{"compound": "a 4-atom W cluster on bare wurtzite ZnO(10-10)", "system": "lowest form found, unreacted with the surface", "method": "rev-vdW-DF2", "remark": "the same calculation in r2SCAN+rVV10 missed its lab check; rests on an intact structure that is metastable against reacting with the surface", "island binding energy per atom with respect to well-separated adatoms (> 0 if bound) [eV]": 2.90, "energy to remove one atom from the cluster as an isolated adatom [eV]": 4.01, "energy per atom relative to the bulk metal [eV]": 2.86, "cluster binding energy per atom with respect to atoms in vacuum (> 0 if bound) [eV]": 5.87, "splitting energy into 2-atom + 2-atom adsorbed clusters [eV]": 3.30}
{"compound": "a-Si2N2O", "system": "one triplet O2 molecule, at one cell's bottleneck, in a ring of 5 Si, 4 N and 1 O atoms, centred 1.9 Å from the nearest atom of the undisturbed glass, closest contact O to O 2.20 Å, at the transition state", "method": "r2SCAN+rVV10", "remark": "a learned potential made the glass; the search can miss sites where the gas takes an electron or reacts; for the intact gas, which may also react with the glass; the gas is partly an ion, which semilocal DFT favours", "largest harmonic wavenumber of the guest species with the host immobilized [1/cm]": 1270, "2nd largest harmonic wavenumber of the guest species with the host immobilized [1/cm]": 430, "3rd highest harmonic frequency from the guest-only partial Hessian [1/cm]": 360, "4th highest harmonic eigenfrequency of the guest with the glass immobilised [1/cm]": 270, "5th highest harmonic eigenfrequency of the guest with the glass immobilised [1/cm]": 180}
{"compound": "Si-O bond-breaking step in the wet etch of Si(OH)3-OGa(OH)2(H2O) (cluster model of Ga silicate) by aqueous F⁻", "system": "1 M etchant, 3 more waters treated explicitly, associative channel", "method": "ωB97M-V/SMD//B3LYP-D4", "remark": "this method missed its lab check; a lower path may exist; the metal has fewer neighbors than in many solids, so may react far more easily than its film; the metal may hold too few waters; forms with a further bridge, which can be much lower, were left out", "ΔG‡ component at 25 °C from the electronic energy in vacuum [kJ mol⁻¹]": 28.7, "solvation contribution to the Gibbs free energy of activation (implicit solvent, 25 °C) [kJ mol⁻¹]": 46.2, "ΔZPVE term in ΔG‡ (25 °C) [kJ mol⁻¹]": -3.6, "thermal correction to ΔH‡ at 25 °C (ZPE not included) [kJ mol⁻¹]": 0.6, "−TΔ‡S (25 °C) [kJ mol⁻¹]": -3.2}
{"compound": "vacant O site near the interface of orthorhombic-phase Hf0.5Zr0.5O2(100) on amorphous SiO2", "system": "distance to interface 1 = 0.6 Å, in a-SiO2, nearest neighbors 1 × Hf, 1 × Si", "method": "HSE06", "remark": "one site in one model; this method missed its lab check", "Fermi contact coupling of 29Si at the atom carrying the most spin, charge state +1 [MHz]": -1069.1}
{"compound": "BuPO3H2 adsorbed on Ru(0001), with a quarter layer of O in hcp hollows (2×2)", "system": "molecular adsorbate, areal density 0.57 nm⁻²", "method": "vdW-DF2", "shortest bond length between an O atom of the adsorbate and an Ru atom of the surface [Å]": 2.17}
{"compound": "the reaction CH2NH* → CHNH* + H* on Mo(321)", "method": "rev-vdW-DF2", "r(C···H) of the scissile bond in the transition structure [Å]": 1.66, "imaginary frequency of the transition state (magnitude, rigid slab) [1/cm]": 906, "net Bader charge of the adsorbate at the transition state [e]": -1.02, "ZPE correction to Ea,fwd [eV]": -0.13}
{"compound": "tetragonal (P42/nmc) ZrO2 doped with 6.25 at.% Ce (cation basis)", "system": "lattice-matched to the polar phase's (001) plane under +1% biaxial strain, own minimum-energy orientation, cation disorder from a single Zr30Ce2O64 SQS", "method": "r2SCAN+rVV10", "remark": "this method missed its lab check", "orientationally averaged static dielectric constant, clamped cell": 62.7, "zero-frequency out-of-plane permittivity, strain-clamped, with in-plane fourfold axis": 80.1, "lowest principal static dielectric constant at constant strain": 18.8, "middle eigenvalue of the static dielectric tensor at fixed strain": 80.0, "largest principal low-frequency dielectric constant, clamped (fixed strain)": 89.3}
{"compound": "cobalt silicide (CoSi2)", "space_group": "Fm-3m, No. 225", "system": "CaF2-type, uniaxial tensile stress along [111] superimposed on a fixed hydrostatic pressure of 8 GPa, other stresses relaxed, stress and strain measured from the pressurized state", "method": "r2SCAN", "remark": "the structure may change to another form before the highest stress", "enthalpy per atom at 10% tensile strain relative to zero strain [meV per atom]": 75.0, "enthalpy per atom at 12.5% tensile strain relative to zero strain [meV per atom]": 104.7, "enthalpy per atom at 15% tensile strain relative to zero strain [meV per atom]": 143.2, "enthalpy per atom at 17.5% tensile strain relative to zero strain [meV per atom]": 190.0, "enthalpy per atom at 20% tensile strain relative to zero strain [meV per atom]": 243.6, "enthalpy per atom at 22.5% tensile strain relative to zero strain [meV per atom]": 302.7}